| Formula | Symmetry | Method | Result |
|---|---|---|---|
| MgCaBaSb2 | Cmc2_1 | r²SCAN+rVV10 | mean Bader charge (Ba) 1.33 e; mean Bader charge (Ca) 1.39 e; mean Bader charge (Mg) 1.51 e; mean Bader charge (Sb) -2.12 e |
| InPd8Nb2 | C2/m | r²SCAN | mean Bader charge (Nb) 1.44 e; mean Bader charge (Pd) -0.45 e; mean Bader charge (In) 0.75 e |
| In2Au15Ca2 | R-3m | r²SCAN | mean Bader charge (Ca) 1.53 e; mean Bader charge (Au) -0.28 e; mean Bader charge (In) 0.54 e |
| Sr6CrN5 | P63/mcm | r²SCAN | mean Bader charge (Sr) 1.40 e; mean Bader charge (Cr) 0.90 e; mean Bader charge (N) -1.86 e |